Q: What does r2SCAN with a full core hole give for an O atom (neighbours Ga at 1.86 Å (which has 4 O), Zn at 2.00 Å (3 O), Zn at 2.06 Å (4 O), In at 2.32 Å (6 O)) in InGaZnO4 in a low-density amorphous state at 4.75 g/cm³ (defect-free quenched configuration #8, spectral broadening 1 eV, measured ZnO peak used as the energy calibration standard) (remark: not checked against measurements; a learned potential made the glass)?
A: The absolute height of the 1st of 2 peaks in the oxygen K-edge absorption spectrum is 0.86 Mb and the cross section at the 2nd of 2 maxima in the O K-edge NEXAFS is 1.23 Mb.